Computed values

formula  symmetry  method  result
CsAgAu2Se2  C2/m  r2SCAN+rVV10  energy above hull 10 meV/atom; cohesive energy 3.32 eV/atom; density 7.39 g/cm³; formation energy with spin-orbit coupling -0.479 eV/atom
Hf4NbSn3  I4/mcm  r2SCAN meta-GGA  formation energy -0.40 eV/atom
TiRu4Si3  Pmmm  r2SCAN meta-GGA  interband ε2 (0.5 eV) 16; interband ε2 (0.75 eV) 11; interband ε2 (1 eV) 18; interband ε2 (1.25 eV) 18; interband ε2 (1.5 eV) 18; interband ε2 (2 eV) 19
CaTiV(PO4)3  Cc  r2SCAN+U  elastic constant (C11) 226 GPa; elastic constant (C12) 97.3 GPa; elastic constant (C13) 92.7 GPa; elastic constant (C22) 220 GPa; elastic constant (C23) 95.2 GPa; elastic constant (C33) 210 GPa
CaYCuSi3  Fmmm  r2SCAN meta-GGA  permittivity at 633 nm (ε1) 6.8; permittivity at 633 nm (ε2) 18
LaAg4Al  Cmmm  r2SCAN meta-GGA  absorption of a small sphere in water (400 to 700 nm) 32 μm²/μm³; absorption of a small sphere in water (700 to 1350 nm) 4.4 μm²/μm³
NiAsP  P21/c  r2SCAN meta-GGA  mean interband ε2 from 800 to 2500 nm 18
nickel hydrogencyanamide  Pnnm  r2SCAN meta-GGA  elastic constant (C11) 55.7 GPa; elastic constant (C12) 37.2 GPa; elastic constant (C13) 10.9 GPa; elastic constant (C22) 68.4 GPa; elastic constant (C23) 9.8 GPa; elastic constant (C33) 83.5 GPa
ordered Cs0.5K0.375Na0.125F  R-3m  r2SCAN meta-GGA  electrons per atom (filled shells, Cs 5p) 5.9; band centre from the valence band top (filled shells, Cs 5p) -5.40 eV; electrons per atom (filled shells, K 3p) 6.0; band centre from the valence band top (filled shells, K 3p) -9.89 eV; electrons per atom (filled shells, F 2p) 5.8; band centre from the valence band top (filled shells, F 2p) -0.42 eV
ScRuSn  I4/mmm  r2SCAN meta-GGA  quadrupole coupling size (Ru) 52.4 MHz; highest NQR line (Ru) 15.5 MHz; field gradient Vzz (Sn) -1.49 ×10²¹ V/m²; field gradient's asymmetry (Sn) 0.00
CH7N7O4  P-1  r2SCAN+rVV10  hole mass (at 22° from [111]) 11 m_e; hole mass (at 17° from [1−1−1]) 19 m_e; hole mass (at 9° from [11−1]) 44 m_e
Ca2Zn12Ga5  R-3m  r2SCAN meta-GGA  width of hyperbolic range 0.00 eV; mean interband ε2 from 800 to 2500 nm 83